Simulation summary

Sc5Ru2 (space group C2/c); r²SCAN (remark: metallic, and in good metals electrons carry most of the heat); B/G: 3.05; longitudinal acoustic velocity: 4.87 km s⁻¹; transverse wave speed c<sub>T</sub>: 2.33 km s⁻¹; average speed of sound: 2.62 km s⁻¹; Debye temperature θ<sub>D</sub>: 283 K; minimum lattice thermal conductivity κ<sub>min</sub>: 0.70 W/(m·K)
hexagonal GaNbPt<sub>2</sub> (space group P6<sub>3</sub>/mmc); r²SCAN; plasma frequency ω<sub>p</sub>: 2.43 eV; root mean square (RMS) electron velocity on the Fermi surface: 2.29 ×10⁵ m/s; ρ<sub>0λ</sub> product: 24.6 ×10⁻¹⁶ Ω m²; plasma frequency along the direction where it is lowest: 2.05 eV; maximum plasma frequency: 2.60 eV; figure of merit ρλ along the optimal transport axis: 24.2 ×10⁻¹⁶ Ω m²
CrH2 (space group I4/mmm); r²SCAN; modulus of rigidity: 62.5 GPa; E-modulus: 155 GPa; Poisson's ratio: 0.24; mass density: 4.45 g/cm3; incompressibility K: 99.9 GPa; universal anisotropy index A^U: 0.13
rhombohedral GaY<sub>8</sub>As<sub>3</sub>Se<sub>4</sub> (space group R-3m); r²SCAN; occupied As 4s band center relative to the Fermi level: -11.32 eV; 4p orbital population per As atom (occupied states): 4.0; occupied As 4p band center relative to the Fermi level: -3.16 eV; 4p orbital population per Se atom (occupied states): 4.7; occupied Se 4p band center relative to the Fermi level: -4.69 eV